DFT results

AgAuSnTe3 in Cc
functional: HSE
magnetization M: 0.00 Bohr magnetons per atom

orpiment (arsenic(III) sulfide)
functional: r2SCAN+D4
magnetization M: 0.00 Bohr magnetons per atom

Co2WCl7 in No. 13
functional: r2SCAN+U
magnetization M: 0.60 Bohr magnetons per atom

Ba2Mn2Bi2O in No. 194
functional: r2SCAN+rVV10
magnetization M: 0.00 Bohr magnetons per atom

BaNiOF2 in No. 123
functional: r2SCAN+U
magnetization M: 0.00 Bohr magnetons per atom

MnVO3 in Cc
functional: r²SCAN
magnetization M: 0.00 Bohr magnetons per atom

Sc4Co7Ge6 in No. 229
functional: r²SCAN
magnetization M: 0.00 Bohr magnetons per atom

ditellurium pentoxide (Te2O5) in No. 4
functional: r²SCAN
magnetization M: 0.00 Bohr magnetons per atom